DFT results

[r²SCAN+rVV10] (101) Bi3Ba2 surface [Immm], terminated by a half layer of Bi over Ba: surface energy σ = 0.5 J/m²
[r²SCAN+rVV10 with HSE06 band edges] BiTlTe2 [R-3m], Te-on-Bi antisite (TeBi), in the growth that favours it most (remark: further charges may be stable): E_form at the VBM (q = +1) = 0.05 eV, E_form at the VBM (q = 0) = 0.65 eV, E_form at the VBM (q = -1) = 1.18 eV
[r²SCAN with HSE06 band edges] Fr2ZrW3O12 [C2], Fr vacancy: unpaired-spin count for q = +2 = 1, unpaired-spin count for q = +1 = 0.00, unpaired-spin count for q = -1 = 0.00
[r²SCAN] MnBaAsF [P4/nmm], neutral Mn monovacancy (VMn), Mn-rich: formation energy of the unrelaxed defect = 2.69 eV, ΔM_tot = 3 μB
[HSE06] (101) BaOHI surface [Pnma], terminated by I over H, from the bulk band edges: IP = 6.6 eV
[r²SCAN with HSE06 band edges] Zn7MgO8 [Cm], O monovacancy (VO), site 2a at 0.28 0 0.67, in the growth that favours it most (remark: further charges may be stable): E_form at the VBM (q = +2) = -2.49 eV, E_form at the VBM (q = +1) = -0.59 eV, E_form at the VBM (q = 0) = 0.81 eV
[r²SCAN] Mg2Cu3Si [P63/mmc], (10-10) surface, ending in Mg2Cu over 2 Cu: electron work function = 4.0 eV
[r²SCAN with HSE06 band edges] chalcopyrite MgSiP2 [I-42d], Si on Mg's site, in the growth that favours it most (remark: further charges may be stable): E_form at the VBM (q = +2) = -1.17 eV, E_form at the VBM (q = +1) = 0.10 eV, E_form at the VBM (q = 0) = 1.75 eV
[r²SCAN] breyite (CaSiO3), neutral Si monovacancy (VSi), site 2i at 0.27 0.77 0.98, Si-rich: E_form = 11.1 eV
[DD-RSH-CAM] GeSiS3 [P21/c], P on Si's site: charge-state transition level (-/+) referenced to the VBM = 1.96 eV, charge-state transition level (-/+) under the CBM = 1.31 eV
[r²SCAN] (100) PbGeP2O8 surface [C2/c], terminated by a half layer of Pb over O, from the bulk band edges: IP = 6.2 eV
[HSE06] Sc4Ba3O9 [R-3m], La dopant on a Ba site (LaBa), site 6c at 0 0 0.42: charge-state transition level (0/+) referenced to the VBM = 4.09 eV, charge-state transition level (0/+) under the CBM = 0.86 eV
[r²SCAN with HSE06 band edges] HfSrSi3O9 [P-6c2], P dopant on a Si site (PSi), in the growth that favours it most: formation energy ΔEf with the Fermi level at the center of the bandgap = 0.38 eV
[r²SCAN] m-ZrO2, N–Y defect pair (NO–YZr): lowest energy found at a separation of 4.63 Å relative to the nearest-neighbor pair (charge state -2) = -0.17 eV, lowest energy found at a separation of 4.94 Å relative to the nearest-neighbor pair (charge state -2) = -0.21 eV
[HSE06] (11-20) VAlInF6 surface [P312], terminated by F over F, from the bulk band edges: E_vac − E_CBM = 1.8 eV
[PBE0] hexagonal La2O3 [P-3m1], Hf on La's site next to a vacancy of La (remark: Hf_La–v_La(-4) may not be converged): pairing energy ((Hf(La)–V(La))^4- from Hf(La)^- + V(La)^3-, energy released on pairing) = 0.19 eV
[HSE06] beta-GeS2, P dopant on a S site (PS), site 4e at 0.07 0.17 0.6: charge-state transition level (0/+) referenced to the VBM = 1.52 eV, charge-state transition level (0/+) under the CBM = 1.95 eV, charge-state transition level (-/0) referenced to the VBM = 1.99 eV, charge-state transition level (-/0) under the CBM = 1.48 eV
[DD-RSH-CAM] ZnCd2Te2Se [Cmc2_1], Li dopant on a Zn site (LiZn): charge-state transition level (-/0) referenced to the VBM = 0.06 eV, charge-state transition level (-/0) under the CBM = 2.14 eV
[r²SCAN+rVV10] (100) Tl6SCl4 surface [P4/mnc], terminated by a half layer of Tl2S over Tl: isotropic part of the surface stress tensor (positive for tension) = 0.3 N/m
[r²SCAN] MgO, Al–vacancy defect pair (AlMg–VO): pairing energy ((Al(Mg)–V(O))^3+ from Al(Mg)^+ + V(O)^2+, energy released on pairing) = -0.78 eV, pairing energy ((Al(Mg)–V(O))^2+ from Al(Mg)^+ + V(O)^+, energy released on pairing) = -0.46 eV, pairing energy ((Al(Mg)–V(O))^+ from Al(Mg)^+ + V(O)^0, energy released on pairing) = 0.06 eV
[r²SCAN] (010) WHoB4 surface [Pbam], terminated by B over B and Ho, from the bulk band edges (remark: 4f levels left out): E_vac − E_CBM = 4.3 eV
[r²SCAN with HSE06 band edges] foordite Nb2SnO6, In dopant on a Sn site (InSn): unpaired-spin count for q = +1 = 0.00, unpaired-spin count for q = 0 = 1, unpaired-spin count for q = -1 = 0.00
[HSE06] Rb2UF6 [Cmcm], (010) surface, ending in 2 F over 2 Rb, from the bulk band edges: IP = 5.2 eV
[r²SCAN with HSE06 band edges] α-Mo3Bi2O12, Bi monovacancy (VBi), site 4e at 0.09 0.13 0.42 (remark: further charges may be stable): unpaired-spin count for q = +3 = 0.00, unpaired-spin count for q = +2 = 1, unpaired-spin count for q = +1 = 2, unpaired-spin count for q = -3 = 0.00